{"compound": "conversion of adsorbed CH2CHCH and adsorbed oxygen into adsorbed CH2CHC and adsorbed OH on Ru(0001)", "method": "harmonic transition-state theory on optB88-vdW//rev-vdW-DF2", "remark": "the same calculation in rev-vdW-DF2 missed its lab check on barriers", "common logarithm of the rate constant of the forward reaction in s⁻¹ per site, at 200 °C and unit coverages": -1.2, "common logarithm of the rate constant of the forward reaction in s⁻¹ per site, at 300 °C and unit coverages": 1.4, "common logarithm of the rate constant of the forward reaction in s⁻¹ per site, at 400 °C and unit coverages": 3.2, "log10 k_b (s⁻¹ per site, unit coverages) at 300 °C": 4.3}
{"compound": "elementary step *HBr → *Br + *H on Mo(110)", "method": "harmonic transition-state theory on optB88-vdW//rev-vdW-DF2", "remark": "the same calculation in rev-vdW-DF2 missed its lab check on barriers; the saddle is mainly another motion than the bond's breaking", "base-10 logarithm of the forward reaction rate constant in s⁻¹ at 200 °C": 12.8, "base-10 logarithm of the forward reaction rate constant in s⁻¹ at 300 °C": 13.0, "base-10 logarithm of the forward reaction rate constant in s⁻¹ at 400 °C": 13.1, "log10 k_b (s⁻¹ per site, unit coverages) at 300 °C": -8.6, "log₁₀ of the surface reaction probability per collision from the gas phase at 300 °C": 0.0}